NbS4W (Cm, No. 8), -1.2% equibiaxial strain in (100) by PBE+D3(BJ) → longest S–neighbour distance in the first coordination sphere 2.453 angstrom, strain perpendicular to the (100) plane 0.328 %
MnNiP2S6 (C2, No. 5), -2.4% equibiaxial strain in (001) by rev-vdW-DF2 → longest S–neighbour distance in the first coordination sphere 2.034 angstrom, strain perpendicular to the (001) plane 1.033 %
W3ReS8 (Pmm2), +1.2% uniaxial strain along [001] by PBE+D3(BJ) → longest S–neighbour distance in the first coordination sphere 2.449 angstrom, avg. transverse strain ε_T -0.201 %
CdS3Zn2 (Imm2, No. 44) by DFT (PBE) → longest S–neighbour distance in the first coordination sphere 2.562 angstrom
S5TaV (Pm, No. 6), at p = 10 GPa by DFT-LDA → longest S–neighbour distance in the first coordination sphere 2.404 angstrom, volume strain ε_V -20.11 %
I2SSb2Se (Pmn21, No. 31), [010] axis strained uniaxially by -2.4% by PBE+D3(BJ) → longest S–neighbour distance in the first coordination sphere 2.693 angstrom, avg. transverse strain ε_T 0.609 %
MoCrGe2S2 (P2/m), -1.5% biaxial strain in the (001) plane by DFT (PBEsol) → longest S–neighbour distance in the first coordination sphere 2.332 angstrom, strain perpendicular to the (001) plane 1.537 %
Hf3S4Se2 (Cm, No. 8), +1% equibiaxial strain in (010) by PBE+D3(BJ) → longest S–neighbour distance in the first coordination sphere 2.553 angstrom, strain perpendicular to the (010) plane -0.229 %
Mo2ReS8V (Pmm2, No. 25), +3% equibiaxial strain in (010) by PBE+D3(BJ) → longest S–neighbour distance in the first coordination sphere 2.428 angstrom, strain perpendicular to the (010) plane -0.411 %
AgAs3Cu4S4 (Pm, No. 6), at p = 4 GPa by DFT (PBE) → longest S–neighbour distance in the first coordination sphere 2.475 angstrom, volume strain ε_V -8.062 %
Hf4SSe6Te (Pm), +1.2% biaxial strain in the (001) plane by PBE+D3(BJ) → longest S–neighbour distance in the first coordination sphere 2.552 angstrom, strain perpendicular to the (001) plane -0.513 %
Ge2SSe (Pmc21, No. 26), -1.5% equibiaxial strain in (001) by rev-vdW-DF2 → longest S–neighbour distance in the first coordination sphere 2.477 angstrom, strain perpendicular to the (001) plane 0.474 %